First-principles data

DFT (r2SCAN) run on orthorhombic ZnScInS4 [Imma] finished: average partial charge on zinc by Bader partitioning = 1.02 e, average partial charge on scandium by Bader partitioning = 1.90 e, average partial charge on indium by Bader partitioning = 1.47 e, average partial charge on sulfur by Bader partitioning = -1.10 e
DFT (r2SCAN) run on K3BaCu7S6 [C2/m] finished: bandgap pressure coefficient αP = -29.5 meV/GPa, calculated V(dE_g/dV) = 1.19 eV, calculated change in the smallest direct energy gap per unit volumetric strain = 1.12 eV, bulk modulus −V(∂P/∂V) = 40.4 GPa
DFT (r2SCAN) run on tetragonal Ru2AlB2 [I4/mmm] finished: abs. cross section per particle volume (small sphere in water, 400–700 nm) = 8.9 μm²/μm³, abs. cross section per particle volume (small sphere in water, 700–1350 nm) = 12 μm²/μm³
DFT (r2SCAN) run on tetragonal TaNi2Ir [P4/mmm] finished: N_5d(EF) of Ta in states/(eV·Ta atom) = 0.23, N_3d(EF) of Ni in states/(eV·Ni atom) = 0.16, N_5d(EF) of Ir in states/(eV·Ir atom) = 0.10
r2SCAN shifted to the HSE06 gap run on monoclinic Ba2RuO2Se2 [C2/m] finished: refractive index in the long-wavelength limit = 2.63, high-frequency dielectric constant ε∞ = 6.93, 589 nm refractive index = 3.14, double refraction at long wavelengths = 0.457, birefringence at a wavelength of 589 nm = 0.864, direct absorption onset at α = 1 μm⁻¹ = 2.01 eV
DFT (r2SCAN) run on CaLaSi4 [I-4m2] finished: energy width ΔE of the hyperbolic window = 0.00 eV, average interband dielectric loss factor ε″ over the 800–2500 nm band = 30
DFT (r2SCAN) run on Ca3Ir8B6 [Fmmm] finished: DOS(EF) (with SOC) = 0.19 per eV per atom, atomization energy per atom with SOC = 6.24 eV/atom
DFT (r2SCAN) run on cubic NaLiBa2H6 [Fm-3m] finished: number of electrons in occupied 5p states per Ba atom = 6.0, Ba 5p-band center vs. VBM (occupied states) = -12.29 eV, number of electrons in occupied 1s states per H atom = 1.6, H 1s-band center vs. VBM (occupied states) = -1.61 eV
DFT (r2SCAN) run on orthorhombic KSb(NO3)F3 [Pbca] finished: closest N–O contact distance = 1.24 angstrom, closest Sb–F contact distance = 1.95 angstrom, closest K–F contact distance = 2.70 angstrom
r2SCAN+rVV10 run on Ca3MgP [P21/m] finished: EFG Vzz (Mg) = 0.70 ×10²¹ V/m², η of the EFG at Mg = 0.62, magnitude of e²qQ/h at the Mg site = 3.36 MHz, highest-frequency Mg NQR line = 0.947 MHz, EFG Vzz (P) = 0.34 ×10²¹ V/m², η of the EFG at P = 0.16
r2SCAN+rVV10 run on triclinic C14H28Al4B2Br14N4 [P-1] finished: electron effective mass at 6° from the normal to the ab plane = 37 mₑ
r2SCAN+rVV10 run on rhombohedral BiInSe2 [R3m] finished: elastic tensor component C11 = 56.1 GPa, elastic tensor component C12 = 24.3 GPa, elastic tensor component C13 = 18.5 GPa, elastic tensor component C33 = 38.0 GPa, elastic tensor component C44 = 12.5 GPa, elastic tensor component C14 = -1.9 GPa